Relaxed structures from a DFT study of interstitial H near the interface of ZrO2/SiO2 on Si(001)

They can include metastable forms and reference structures, such as a clean host or a free molecule. Learned potentials proposed many of the starting structures, and made any amorphous part.

A periodic cell (H5O130Si122Zr33, charge +1), relaxed in r2SCAN:
290
Lattice="10.8885 0 0 0 10.8885 0 1.0815 -0.3679 38.1182" pbc="T T T"
O 2.864 2.725 0.146
O 8.326 8.106 0.218
Si 4.041 3.852 0.3
Si 9.465 9.266 0.303
Si 1.601 1.73 0.425
Si 2.007 7.038 0.402
Si 4.106 9.375 0.434
Si 7.209 6.965 0.521
Si 7.52 1.795 0.583
Si 9.191 3.574 0.621
Si 2.831 0.045 1.626
Si 0.249 8.141 1.571
Si 8.484 0.018 1.741
Si 5.681 2.775 1.667
Si 3.036 5.454 1.742
Si 8.317 5.377 1.818
Si 5.637 8.188 1.764
Si 0.111 2.757 1.868
Si 4.277 1.371 2.992
Si 9.79 6.786 3.023
Si 1.539 9.527 3.021
Si 1.567 4.149 3.091
Si 7.037 9.566 3.071
Si 9.792 1.291 3.215
Si 6.933 4.095 3.178
Si 4.349 6.796 3.151
Si 5.632 0.021 4.407
Si 2.936 2.73 4.397
Si 2.919 8.183 4.409
Si 8.409 8.16 4.393
Si 8.356 2.7 4.463
Si 0.221 5.481 4.465
Si 0.263 10.831 4.516
Si 5.652 5.459 4.556
Si 1.613 1.365 5.814
Si 6.987 1.356 5.806
Si 4.258 4.073 5.825
Si 9.739 4.084 5.801
Si 1.575 6.839 5.807
Si 7.064 6.828 5.83
Si 4.29 9.536 5.789
Si 9.741 9.491 5.82
Si 8.368 -0.01 7.139
Si 2.956 0.01 7.188
Si 0.22 2.72 7.159
Si 5.643 2.722 7.165
Si 8.399 5.442 7.191
Si 2.917 5.464 7.16
Si 0.211 8.152 7.19
Si 5.667 8.183 7.164
Si 9.723 1.352 8.505
Si 1.568 4.107 8.519
Si 7.006 4.074 8.528
Si 4.298 6.801 8.521
Si 1.575 9.521 8.531
Si 7.033 9.539 8.531
Si 4.32 1.371 8.553
Si 9.751 6.8 8.567
Si 5.7 0.016 9.899
Si 11.062 -0.028 9.865
Si 8.355 2.697 9.884
Si 2.957 2.775 9.868
Si 5.652 5.437 9.891
Si 11.106 5.435 9.916
Si 2.954 8.17 9.89
Si 8.374 8.172 9.908
Si 1.565 1.374 11.115
Si 9.697 4.072 11.229
Si 6.994 6.809 11.25
Si 4.357 9.529 11.231
Si 7.034 1.348 11.321
Si 4.319 4.096 11.305
Si 1.588 6.812 11.258
Si 9.711 9.529 11.304
Si 2.971 0.077 12.442
Si 11.069 2.648 12.485
Si 2.966 5.5 12.645
Si 8.351 5.456 12.596
Si 11.113 8.166 12.621
Si 8.337 -0.046 12.738
Si 5.678 2.716 12.688
Si 5.686 8.174 12.662
Si 1.535 4.032 13.773
Si 1.674 9.6 13.792
Si 4.286 1.301 13.974
Si 9.79 1.315 13.982
Si 7.03 4.109 14.044
Si 9.732 6.802 13.972
Si 4.256 6.913 14.079
Si 7.002 9.472 14.192
Si 2.634 2.5 15.119
Si 10.933 5.174 15.125
Si 0.567 0.175 15.217
Si 8.728 2.965 15.233
Si 5.872 5.757 15.308
Si 3.285 8.763 15.265
Si 5.099 10.389 15.287
Si 8.235 7.835 15.493
O 1.575 1.382 15.682
O 9.84 4.076 15.747
O 7.052 6.754 15.859
H 0.823 5.811 16.212
O 3.085 3.295 16.481
O 8.133 2.209 16.566
O 11.206 10.231 16.617
H 5.375 -0.07 16.69
O 5.139 5.355 16.739
O 2.499 8.628 16.736
O 8.906 8.098 16.986
Si 1.294 9.341 17.579
Si 2.556 3.35 18.007
O 9.989 5.907 18.04
Si 7.877 2.679 18.083
O 6.473 3.522 18.06
O 1.052 3.975 18.106
Si 5.252 4.538 18.09
Si 9.785 7.51 18.223
O 11.232 8.222 18.269
O 9.225 3.456 18.564
O 2.647 1.891 18.655
O 3.807 4.196 18.703
Si 10.491 4.496 18.684
O 1.973 10.237 18.744
H 6.499 6.294 18.91
O 7.473 1.458 19.028
O 5.925 5.612 19.296
Si 2.045 0.726 19.59
O 8.97 7.757 19.642
O 11.425 1.218 19.958
O 6.608 10.091 20.094
O 10.746 4.755 20.252
Si 7.509 0.547 20.352
O 9.094 0.235 20.561
O 2.92 0.559 20.933
Si 6.419 5.179 20.959
Si 10.372 1.014 21.143
O 7.844 4.504 21.061
Si 9.202 8.024 21.238
O 5.248 4.17 21.403
O 6.398 6.686 21.497
Zr 5.94 8.868 21.481
O 10.407 8.957 21.575
O 7.034 1.237 21.726
O 3.244 5.773 21.7
O 4.08 8.236 21.788
O 10.034 2.42 21.945
Zr 9.771 4.478 21.89
O 9.318 6.604 22.077
O 7.884 8.608 22.095
O 2.867 3.138 22.2
Si 3.871 4.383 22.228
O 1.513 7.654 22.261
O 11.019 0.276 22.436
Si 3.006 7.204 22.418
O 5.234 10.396 22.693
Zr 3.202 1.021 22.842
O 11.328 4.817 23.209
Zr 0.668 9.22 23.204
Zr 7.641 6.73 23.418
O 2.566 9.95 23.399
Zr 6.569 0.902 23.654
O 4.899 2.023 23.733
O 1.626 1.797 23.827
O 6.486 5.086 23.818
O 3.865 4.633 23.871
O 8.88 4.915 24.001
O 5.888 7.718 24.001
Zr 10.44 1.539 24.073
O 8.413 2.032 24.08
O 3.375 7.25 24.086
Zr 1.884 3.813 24.238
Zr 4.404 9.269 24.303
O 11.487 7.833 24.792
Zr 10.459 6.018 24.858
O 8.784 7.505 24.872
O 10.642 10.607 24.855
Zr 5.045 5.981 25.019
O 6.272 10.166 24.973
Zr 7.53 3.667 25.098
O 3.75 0.325 25.216
O 11.005 3.113 25.338
O 1.42 5.471 25.568
O 6.606 1.697 25.678
Zr 4.576 2.24 25.933
O 5.616 4.066 25.949
O 2.735 3.038 25.991
Zr 2.159 7.314 26.142
O 3.747 8.754 26.186
O 6.736 6.294 26.355
O 3.8 6.029 26.598
O 8.612 9.777 26.642
O 9.805 6.008 26.721
Zr 6.806 -0.228 26.888
Zr 8.319 7.614 26.899
Zr 10.528 10.425 26.935
O 1.492 0.801 27.004
O 8.017 3.765 27.005
O 1.302 9.132 27.022
O 9.944 1.482 27.14
Zr 3.038 10.468 27.078
Zr 0.945 2.749 27.258
O 4.76 0.832 27.501
O 6.502 8.811 27.696
Zr 6.511 4.914 27.956
O 1.914 6.863 28.191
O 9.989 7.962 28.156
O 7.315 1.119 28.333
O 10.411 3.948 28.334
O 4.948 3.564 28.41
O 2.28 3.745 28.45
Zr 8.911 2.501 28.555
Zr 3.364 5.46 28.621
O 8.014 6.207 28.647
Zr 9.956 5.885 28.919
O 5.229 6.348 28.968
O 2.816 9.677 29.041
O 10.626 10.351 29.034
Zr 0.854 8.529 29.156
Zr 5.64 1.858 29.364
O 0.876 1.889 29.517
O 7.301 3.483 29.541
Zr 5.798 8.295 29.555
O 5.454 10.488 29.841
O 3.739 1.506 30.023
O 11.075 6.96 30.281
Zr 2.342 2.951 30.377
O 9.247 1.884 30.457
O 2.931 5.087 30.517
O 7.406 8.181 30.567
Zr 3.644 10.359 30.707
Zr 10.892 0.497 30.781
O 9.548 4.683 30.913
O 4.45 8.464 31.076
O 0.939 9.388 31.067
O 5.836 2.537 31.409
Zr 7.917 3.266 31.584
O 1.957 0.9 31.782
O 1.047 3.712 31.837
Si 10.573 4.53 32.148
Si 7.708 8.414 32.141
O 3.499 3.377 32.263
O 7.077 4.968 32.255
O 2.425 7.225 32.444
O 9.175 7.873 32.415
Zr 11.173 7.914 32.368
O 9.864 0.092 32.473
O 7.443 9.966 32.486
Si 4.836 2.607 32.701
Zr 2.526 5.192 32.66
O 7.792 1.716 32.809
O 11.224 5.844 32.811
O 3.191 9.851 32.88
O 4.277 1.112 33.049
O 6.511 7.603 32.972
Si 8.386 0.253 33.114
Si 2.751 0.498 33.17
O 4.739 5.945 33.173
Zr 4.08 7.974 33.193
O 9.759 3.614 33.253
Si 6.386 5.95 33.305
O 5.449 3.315 34.035
O 11.199 8.747 34.162
O 1.93 0.795 34.491
O 2.417 5.213 34.618
O 8.24 0.07 34.733
O 7.199 5.831 34.709
Si 9.985 3.446 34.916
O 3.4 7.615 35.031
O 11.51 2.89 35.253
O 8.788 2.512 35.43
O 9.253 7.474 35.445
O 3.488 2.551 35.508
O 9.646 4.918 35.479
Si 1.958 1.964 35.63
Si 5.115 2.804 35.569
Si 10.743 8.15 35.589
O 6.198 1.576 35.718
Si 8.492 6.06 35.681
Si 2.423 6.453 35.66
Si 7.81 1.249 35.755
O 11.808 6.985 35.94
O 5.44 3.812 36.811
O 10.804 9.232 36.824
O 1.87 1.269 37.09
O 2.856 5.874 37.113
O 8.169 0.786 37.248
O 7.87 5.988 37.177
H 5.837 9.575 37.339
H 10.754 3.626 37.407
O 4.107 7.869 38.073

A periodic cell (H5O130Si122Zr33, charge -1), relaxed in r2SCAN:
290
Lattice="10.8885 0 0 0 10.8885 0 1.0815 -0.3679 38.1182" pbc="T T T"
O 2.865 2.709 0.163
O 8.324 8.094 0.22
Si 4.045 3.834 0.303
Si 9.467 9.251 0.289
Si 1.602 1.712 0.434
Si 2.008 7.021 0.398
Si 4.11 9.359 0.438
Si 7.205 6.952 0.516
Si 7.519 1.775 0.585
Si 9.193 3.553 0.624
Si 2.833 0.027 1.629
Si 0.249 8.123 1.562
Si 8.488 -0.002 1.739
Si 5.682 2.756 1.669
Si 3.036 5.437 1.741
Si 8.316 5.361 1.81
Si 5.638 8.171 1.767
Si 0.11 2.737 1.875
Si 4.279 1.351 2.994
Si 9.791 6.768 3.016
Si 1.538 9.505 3.017
Si 1.569 4.131 3.093
Si 7.039 9.548 3.071
Si 9.79 1.27 3.218
Si 6.937 4.078 3.173
Si 4.348 6.777 3.152
Si 5.632 0.001 4.408
Si 2.935 2.709 4.397
Si 8.409 8.137 4.391
Si 2.917 8.163 4.409
Si 8.353 2.682 4.463
Si 0.219 5.463 4.462
Si 0.264 10.808 4.513
Si 5.655 5.435 4.551
Si 1.614 1.34 5.811
Si 6.984 1.338 5.806
Si 4.263 4.05 5.82
Si 9.738 4.065 5.799
Si 1.572 6.818 5.807
Si 7.064 6.803 5.826
Si 4.288 9.514 5.789
Si 9.741 9.469 5.816
Si 8.368 -0.03 7.131
Si 2.924 5.443 7.149
Si 2.953 -0.014 7.191
Si 0.219 2.697 7.152
Si 5.634 2.695 7.171
Si 8.397 5.419 7.193
Si 0.208 8.131 7.192
Si 5.665 8.155 7.157
Si 9.723 1.328 8.5
Si 7 4.047 8.526
Si 1.581 4.08 8.499
Si 4.296 6.779 8.52
Si 1.57 9.498 8.536
Si 7.032 9.515 8.514
Si 4.311 1.342 8.566
Si 9.748 6.78 8.57
Si 5.694 -0.032 9.893
Si 11.057 -0.049 9.87
Si 2.941 2.749 9.877
Si 8.349 2.664 9.877
Si 5.648 5.412 9.888
Si 11.129 5.409 9.887
Si 2.951 8.147 9.894
Si 8.366 8.164 9.903
Si 1.548 1.349 11.137
Si 9.723 4.045 11.179
Si 6.985 6.801 11.236
Si 4.354 9.493 11.248
Si 7.031 1.291 11.306
Si 4.311 4.071 11.301
Si 1.591 6.78 11.256
Si 9.703 9.515 11.314
Si 2.978 0.062 12.454
Si 11.021 2.617 12.499
Si 8.407 5.458 12.508
Si 5.681 2.667 12.646
Si 11.112 8.144 12.61
Si 2.969 5.479 12.656
Si 5.654 8.112 12.692
Si 8.319 -0.08 12.771
Si 1.517 4.004 13.741
Si 1.669 9.572 13.781
Si 7.088 4.097 13.862
Si 4.289 1.297 13.991
Si 9.724 1.32 14.046
Si 9.725 6.792 13.96
Si 4.259 6.839 14.155
Si 6.973 9.41 14.211
Si 2.615 2.501 15.12
Si 10.945 5.173 15.102
Si 0.541 0.16 15.184
Si 8.658 3.034 15.272
Si 5.91 5.545 15.252
Si 3.261 8.726 15.283
Si 5.077 10.359 15.29
Si 8.187 7.747 15.515
O 1.585 1.334 15.629
O 9.836 4.102 15.716
O 7.054 6.609 15.801
H 0.852 5.814 16.172
O 2.966 3.35 16.435
O 5.414 4.585 16.433
O 7.942 2.511 16.63
O 11.149 10.23 16.576
H 5.366 -0.102 16.689
O 2.441 8.644 16.733
O 8.862 8.058 16.991
H 4.883 6.485 17.558
Si 1.25 9.392 17.572
Si 2.656 3.501 18.013
O 10.053 5.946 18.034
Si 5.287 5.116 18.071
Si 7.803 2.992 18.188
O 1.112 4.056 18.158
Si 9.761 7.522 18.249
O 11.175 8.314 18.299
O 6.646 4.057 18.426
O 9.323 3.483 18.611
O 3.852 4.403 18.595
O 2.742 2.019 18.666
Si 10.554 4.551 18.721
O 1.958 10.358 18.66
O 7.392 1.668 19.031
Si 2.092 0.837 19.53
O 5.761 5.93 19.513
O 8.975 7.744 19.683
O 0.597 1.335 19.94
O 6.662 10.172 20.001
Si 7.523 0.655 20.265
O 10.773 4.866 20.291
O 9.124 0.346 20.426
Si 6.354 5.281 20.85
O 2.955 0.572 20.875
Si 10.393 1.083 21.078
O 7.835 4.664 21.123
Si 9.193 8.036 21.272
Zr 5.988 8.813 21.273
O 5.334 4.176 21.521
O 10.394 8.992 21.571
O 7.095 1.266 21.699
O 6.37 6.692 21.72
O 3.265 5.754 21.764
O 10.033 2.458 21.928
Zr 9.713 4.52 21.854
O 4.163 8.238 22.027
O 7.851 8.655 22.055
O 2.88 3.152 22.198
O 9.349 6.664 22.184
O 1.559 7.686 22.227
Si 3.933 4.363 22.256
O 11.03 0.311 22.368
Si 3.024 7.173 22.473
O 5.396 10.288 22.606
Zr 3.167 1.034 22.786
O 11.308 4.842 23.213
Zr 0.688 9.241 23.162
O 2.576 9.976 23.346
Zr 7.578 6.637 23.431
Zr 6.606 0.864 23.577
O 4.904 1.95 23.653
O 1.622 1.82 23.799
O 3.885 4.565 23.925
Zr 10.439 1.555 24.009
O 8.87 4.889 24.024
O 6.48 4.999 23.975
O 8.427 2.01 24.084
O 3.335 7.179 24.143
Zr 1.862 3.843 24.208
O 5.89 7.61 24.233
Zr 4.461 9.188 24.188
Zr 10.436 6.048 24.813
O 11.478 7.855 24.756
O 10.647 10.623 24.82
O 8.74 7.491 24.893
O 6.252 10.155 24.951
Zr 5.029 5.922 25.115
O 3.729 0.314 25.172
Zr 7.541 3.623 25.158
O 10.997 3.095 25.325
O 6.598 1.682 25.626
O 1.386 5.479 25.562
Zr 4.543 2.208 25.793
O 2.719 3.033 25.981
O 5.601 4.005 26.102
Zr 2.142 7.321 26.123
O 3.724 8.757 26.121
O 6.719 6.262 26.477
O 8.604 9.786 26.626
O 3.757 6.027 26.659
O 9.793 6.006 26.709
Zr 6.805 -0.215 26.841
Zr 8.302 7.598 26.886
Zr 10.527 10.424 26.89
O 1.485 0.795 26.997
O 1.295 9.135 27.001
Zr 3.054 10.469 27.008
O 9.939 1.473 27.143
O 8.015 3.745 27.071
Zr 0.948 2.748 27.219
O 4.728 0.9 27.463
O 6.481 8.844 27.691
Zr 6.513 4.908 28.05
O 9.985 7.97 28.134
O 1.86 6.853 28.191
O 7.284 1.129 28.319
O 10.414 3.929 28.334
O 2.263 3.757 28.448
Zr 8.918 2.481 28.556
Zr 3.361 5.474 28.647
O 4.906 3.68 28.652
O 8.046 6.179 28.709
Zr 9.985 5.883 28.876
O 5.211 6.403 29.011
O 2.833 9.65 28.999
O 10.629 10.352 29.024
Zr 0.852 8.532 29.123
Zr 5.612 1.863 29.359
O 0.873 1.886 29.541
Zr 5.781 8.344 29.543
O 7.312 3.448 29.579
O 5.41 10.503 29.839
O 3.714 1.496 30.038
O 11.048 6.987 30.287
Zr 2.341 2.964 30.36
O 9.241 1.843 30.474
O 2.838 5.123 30.537
O 7.399 8.223 30.553
Zr 3.58 10.349 30.686
Zr 10.891 0.487 30.765
O 9.566 4.635 30.932
O 0.995 9.386 31.049
O 4.44 8.483 31.097
O 5.861 2.469 31.436
Zr 7.932 3.235 31.585
O 1.955 0.886 31.8
O 1.066 3.672 31.885
Si 7.71 8.415 32.126
O 3.542 3.398 32.228
Si 10.59 4.502 32.162
O 7.075 4.94 32.258
Zr 11.176 7.902 32.323
O 9.175 7.871 32.406
O 9.881 0.05 32.479
O 2.423 7.222 32.457
O 7.443 9.959 32.514
Si 4.844 2.595 32.701
Zr 2.532 5.184 32.655
O 11.232 5.834 32.802
O 7.833 1.706 32.853
O 3.191 9.848 32.91
O 6.52 7.589 32.955
Si 8.411 0.233 33.126
O 4.256 1.129 33.104
Si 2.744 0.491 33.184
O 4.743 5.941 33.174
Zr 4.082 7.976 33.176
O 9.777 3.606 33.287
Si 6.389 5.94 33.29
O 5.448 3.31 34.044
O 11.204 8.721 34.146
O 1.917 0.788 34.507
O 2.418 5.199 34.626
O 7.203 5.825 34.702
O 8.269 0.05 34.751
Si 9.992 3.439 34.938
O 3.41 7.608 35.038
O 11.516 2.887 35.29
O 9.257 7.462 35.448
O 3.492 2.536 35.534
O 8.802 2.5 35.467
O 9.645 4.907 35.51
Si 1.961 1.953 35.642
Si 5.12 2.788 35.568
Si 10.753 8.135 35.571
O 6.208 1.561 35.719
Si 8.489 6.053 35.676
Si 2.432 6.445 35.653
Si 7.821 1.233 35.757
O 11.817 6.977 35.952
O 5.447 3.789 36.818
O 10.802 9.218 36.814
O 1.872 1.25 37.103
O 2.861 5.861 37.111
O 7.855 5.989 37.173
O 8.161 0.763 37.257
H 5.841 9.559 37.343
H 10.767 3.606 37.417
O 4.111 7.853 38.08

A periodic cell (H5O130Si122Zr33, charge -1), relaxed in r2SCAN:
290
Lattice="10.8885 0 0 0 10.8885 0 1.0815 -0.3679 38.1182" pbc="T T T"
O 2.866 2.722 0.168
O 8.327 8.107 0.227
Si 4.045 3.848 0.307
Si 9.469 9.264 0.294
Si 1.602 1.727 0.438
Si 2.009 7.037 0.4
Si 4.111 9.375 0.449
Si 7.207 6.966 0.523
Si 7.52 1.792 0.589
Si 9.192 3.571 0.633
Si 2.834 0.043 1.641
Si 0.251 8.139 1.571
Si 8.49 0.014 1.743
Si 5.684 2.772 1.678
Si 3.037 5.453 1.745
Si 8.315 5.377 1.824
Si 5.641 8.186 1.776
Si 0.112 2.754 1.881
Si 4.281 1.368 3.005
Si 9.793 6.785 3.028
Si 1.539 9.521 3.03
Si 1.571 4.147 3.101
Si 7.043 9.565 3.08
Si 9.792 1.286 3.225
Si 6.936 4.093 3.189
Si 4.349 6.793 3.16
Si 5.637 0.018 4.418
Si 2.938 2.728 4.41
Si 2.92 8.179 4.421
Si 8.412 8.157 4.404
Si 8.358 2.696 4.476
Si 0.224 5.479 4.473
Si 0.264 10.826 4.527
Si 5.653 5.455 4.568
Si 1.616 1.36 5.825
Si 6.989 1.352 5.821
Si 4.26 4.069 5.84
Si 9.743 4.08 5.813
Si 1.577 6.834 5.821
Si 7.066 6.825 5.841
Si 4.294 9.531 5.801
Si 9.744 9.487 5.834
Si 2.96 0.006 7.201
Si 8.37 -0.015 7.155
Si 0.224 2.716 7.173
Si 5.644 2.717 7.182
Si 8.401 5.438 7.203
Si 2.918 5.459 7.176
Si 0.214 8.147 7.206
Si 5.67 8.179 7.179
Si 9.726 1.347 8.521
Si 1.571 4.101 8.538
Si 7.009 4.07 8.542
Si 4.303 6.795 8.537
Si 1.579 9.516 8.544
Si 7.036 9.535 8.55
Si 4.321 1.366 8.572
Si 9.752 6.794 8.583
Si 5.703 0.012 9.92
Si 11.066 -0.034 9.88
Si 8.357 2.694 9.899
Si 2.961 2.77 9.891
Si 5.658 5.432 9.909
Si 11.104 5.426 9.934
Si 2.959 8.166 9.904
Si 8.375 8.165 9.928
Si 1.564 1.369 11.135
Si 7.036 1.349 11.341
Si 4.33 4.089 11.327
Si 9.692 4.066 11.252
Si 1.592 6.804 11.267
Si 6.998 6.801 11.275
Si 4.362 9.519 11.251
Si 9.714 9.525 11.321
Si 2.978 0.073 12.457
Si 11.057 2.637 12.507
Si 8.343 5.44 12.631
Si 11.115 8.155 12.633
Si 5.697 2.722 12.723
Si 2.974 5.499 12.656
Si 5.686 8.161 12.688
Si 8.342 -0.045 12.754
Si 1.543 4.024 13.767
Si 1.677 9.591 13.796
Si 4.295 1.296 13.989
Si 9.772 1.319 14.018
Si 9.74 6.788 13.986
Si 7.035 4.108 14.106
Si 4.267 6.888 14.108
Si 7.013 9.469 14.204
Si 2.64 2.5 15.128
Si 10.957 5.165 15.138
Si 0.562 0.166 15.218
Si 8.721 2.955 15.32
Si 3.29 8.75 15.268
Si 5.106 10.382 15.298
Si 5.854 5.731 15.396
Si 8.244 7.829 15.508
O 1.584 1.364 15.653
O 9.887 4.053 15.729
O 7.03 6.789 15.801
H 0.864 5.819 16.2
O 3.058 3.322 16.458
O 8.148 2.21 16.63
O 11.21 10.217 16.609
H 5.379 -0.075 16.697
O 2.5 8.622 16.73
O 5.116 5.369 16.786
O 8.927 8.079 16.984
H 7.771 4.466 17.61
Si 1.292 9.329 17.582
O 5.983 3.119 17.91
Si 7.742 3.017 18.036
Si 2.552 3.39 18.002
O 10.019 5.878 18.022
O 1.046 3.972 18.081
Si 5.21 4.487 18.149
Si 9.795 7.463 18.226
O 11.236 8.209 18.263
O 2.667 1.897 18.6
O 9.37 3.326 18.703
O 3.677 4.318 18.706
Si 10.501 4.459 18.704
O 1.984 10.236 18.731
O 7.494 1.79 19.15
O 5.986 5.383 19.28
Si 2.077 0.749 19.547
O 9.011 7.732 19.652
O 0.581 1.237 19.942
O 6.629 10.24 20.03
Si 7.529 0.719 20.297
O 10.819 4.857 20.256
O 9.097 0.284 20.515
Si 6.365 5.189 20.825
O 2.963 0.574 20.891
Si 10.382 1.044 21.091
O 7.829 4.635 21.223
Si 9.216 8.023 21.236
Zr 5.982 8.892 21.299
O 5.299 4.155 21.518
O 6.315 6.692 21.475
O 10.393 8.995 21.571
O 3.28 5.778 21.736
O 7.089 1.282 21.755
Zr 9.769 4.492 21.811
O 10.052 2.435 21.934
O 4.142 8.272 21.98
O 7.849 8.6 22.021
O 9.377 6.645 22.137
O 2.854 3.163 22.208
O 1.549 7.688 22.221
Si 3.903 4.377 22.257
O 11.042 0.302 22.392
Si 3.023 7.197 22.446
O 5.344 10.345 22.63
Zr 3.174 1.04 22.804
O 11.31 4.831 23.2
Zr 0.68 9.243 23.164
Zr 7.566 6.608 23.303
O 2.571 9.978 23.362
Zr 6.588 0.882 23.611
O 4.893 1.99 23.686
O 1.626 1.816 23.821
O 3.859 4.6 23.918
O 6.463 5.016 23.925
Zr 10.439 1.555 24.015
O 8.863 4.872 23.989
O 8.427 2.011 24.106
O 3.332 7.206 24.12
O 5.886 7.611 24.098
Zr 1.858 3.839 24.223
Zr 4.442 9.202 24.19
Zr 10.411 6.047 24.776
O 8.679 7.444 24.822
O 11.447 7.859 24.752
O 10.641 10.623 24.828
O 6.246 10.143 24.959
Zr 7.541 3.64 25.128
Zr 5.033 5.954 25.082
O 3.733 0.325 25.178
O 10.993 3.096 25.333
O 1.364 5.489 25.548
O 6.592 1.688 25.65
Zr 4.544 2.226 25.826
O 2.714 3.044 25.995
O 5.602 4.032 26.062
Zr 2.126 7.319 26.108
O 3.724 8.753 26.116
O 6.682 6.295 26.454
O 3.746 6.027 26.63
O 8.595 9.775 26.602
O 9.767 6.019 26.674
Zr 6.799 -0.213 26.845
Zr 8.29 7.596 26.836
Zr 10.517 10.419 26.89
O 1.48 0.794 26.999
O 8.004 3.76 27.048
O 1.293 9.137 26.992
Zr 3.047 10.468 27.004
O 9.931 1.47 27.151
Zr 0.938 2.745 27.227
O 4.724 0.889 27.473
O 6.473 8.849 27.692
Zr 6.496 4.915 28.016
O 9.986 7.977 28.104
O 1.851 6.854 28.179
O 7.282 1.13 28.325
O 10.401 3.945 28.322
Zr 8.902 2.497 28.545
O 2.25 3.764 28.451
O 4.902 3.662 28.597
Zr 3.348 5.479 28.626
O 8.03 6.194 28.673
Zr 9.968 5.902 28.854
O 5.2 6.399 28.996
O 2.827 9.651 28.996
O 10.621 10.353 29.024
Zr 0.845 8.537 29.116
Zr 5.608 1.865 29.357
O 0.869 1.894 29.535
Zr 5.779 8.338 29.538
O 7.298 3.464 29.567
O 5.407 10.505 29.843
O 3.71 1.503 30.039
O 11.031 6.997 30.274
Zr 2.337 2.972 30.361
O 9.236 1.861 30.462
O 2.855 5.127 30.529
O 7.392 8.221 30.556
Zr 3.578 10.353 30.682
Zr 10.883 0.497 30.76
O 9.553 4.65 30.928
O 0.989 9.394 31.045
O 4.436 8.485 31.092
O 5.849 2.492 31.431
Zr 7.923 3.252 31.575
O 1.947 0.898 31.799
O 1.057 3.692 31.872
Si 7.703 8.426 32.127
O 3.528 3.405 32.236
Si 10.58 4.518 32.154
O 7.073 4.955 32.263
Zr 11.169 7.917 32.322
O 9.169 7.886 32.408
O 9.873 0.065 32.474
O 2.418 7.234 32.452
O 7.436 9.972 32.509
Zr 2.525 5.198 32.648
Si 4.838 2.609 32.702
O 7.825 1.721 32.842
O 11.225 5.848 32.794
O 3.188 9.86 32.904
O 6.516 7.603 32.961
Si 8.403 0.249 33.12
O 4.255 1.14 33.102
Si 2.741 0.503 33.18
O 4.74 5.953 33.175
Zr 4.079 7.986 33.172
O 9.777 3.619 33.285
Si 6.386 5.952 33.295
O 5.444 3.322 34.044
O 11.2 8.732 34.146
O 1.919 0.8 34.508
O 2.414 5.215 34.62
O 8.263 0.068 34.747
O 7.199 5.838 34.708
Si 9.992 3.453 34.935
O 3.406 7.623 35.034
O 11.514 2.898 35.291
O 3.49 2.55 35.537
O 8.8 2.515 35.463
O 9.644 4.921 35.509
O 9.254 7.475 35.452
Si 1.96 1.964 35.644
Si 5.118 2.802 35.57
Si 10.75 8.147 35.573
O 6.207 1.577 35.721
Si 8.488 6.065 35.681
Si 2.43 6.459 35.65
Si 7.82 1.249 35.757
O 11.814 6.989 35.952
O 5.445 3.803 36.822
O 10.802 9.229 36.817
O 1.873 1.264 37.107
O 2.863 5.88 37.111
O 7.859 6 37.18
O 8.163 0.782 37.258
H 10.763 3.629 37.425
H 5.844 9.578 37.357
O 4.112 7.871 38.086
